DFT results

4H-carborundum, Ag incorporated on the Si sublattice, 4H polytype, charge 0, spin 3/2, on the hexagonal site of Si, about C3v symmetry, nucleus: Ag with 4 C at 2.14 to 2.15 Å, part of the defect and with the most spin
functional: PBEsol on HSE06 geometries
remark: transition-metal guests' couplings missed their lab check; the orbital term is left out, and may be large
axial ¹⁰⁷Ag hyperfine coupling b (A∥ = a + 2b): 0.03 MHz